{"compound": "BaSn(SO4)2", "space_group": "P-3", "system": "no spin", "method": "PBE", "ΔEf [eV atom⁻¹]": -1.76}
{"compound": "Lu2GeO5", "space_group": "No. 15", "method": "r²SCAN", "ΔEf [eV atom⁻¹]": -3.14}
{"compound": "ZnLaCsTe3", "space_group": "No. 63", "method": "HSE06", "theoretical band-gap energy [eV]": 2.32, "experiment": "band gap = 2.12 eV (orthorhombic, approximate)"}
{"compound": "Tl2LiBr3", "space_group": "No. 63", "method": "HSE06", "theoretical lowest direct bandgap [eV]": 3.52}